Compound & Symmetry & Case & experimental value & Method & Remark & Result \\
\hline
TiTaW & Imma & uniaxially strained by -3.6% along [001], zero transverse strain & - & PBEsol & - & average nearest-neighbor distance 2.690 Å; distance from tantalum to the closest atom in its first coordination shell 2.955 Å; maximum distance from Ta to its first-shell neighbors 3.173 Å \\
V3Sb2 & R-3m & - & - & MACE-MPA-0 (machine-learned potential) & - & cell volume per atom 17.9 Å^3/atom \\
InGa2AlP4 & Amm2 & -2% biaxial strain in the (100) plane & - & PBEsol & - & cell parameter a 3.979 Å; cell length b 7.691 Å; cell parameter along the c axis 10.92 Å; volumetric mass density 4.027 g/cc; average nearest-neighbor distance 2.352 Å; distance from aluminum to the closest atom in its first coordination shell 2.347 Å \\
Al3B3N5As & P3m1 & on the lattice of Ga3B3N5As & - & revPBE & doubtful & electronic density of states near the Fermi level (within about 0.4 eV) 0.075 states/eV per atom \\
InAl4P5 & R3m & uniaxial strain ε = -0.5% along [0001] & - & PET-OMat-S (machine-learned potential) & - & cell volume per atom 21.8 Å^3/atom \\
Hf3ZrO8 & P-4m2 & -1.5% biaxial strain in the (100) plane, other dimensions held & - & PBEsol & - & calculated energy gap 4.18 eV \\
BaSrTi2O6 & Fm-3m & - & - & optB88-vdW & - & cell volume per atom 12.6 Å^3/atom \\
WMnO4 & Cmmm & - & WMnO4 (wolframite, P2/c): highest zone-centre phonon = 885 cm⁻¹ (298 K, highest Raman-active mode, Ag; infrared modes not listed, Raman spectroscopy) & SevenNet-l3i5 (machine-learned potential) & without LO-TO splitting & highest optical phonon frequency at Γ 723 cm^-1 \\